Calculated properties

When Sn3S2Se (space group P-3m1) (on the lattice of Pb3S2Se) is calculated with LDA, the G<sub>VRH</sub> is 31.03 GPa, the Young's modulus (Voigt–Reuss–Hill average) is 76.03 GPa, the C<sub>11</sub> is 85.57 GPa, the C<sub>12</sub> is 21.75 GPa, the C<sub>13</sub> is 31.70 GPa and the C<sub>33</sub> is 73.45 GPa.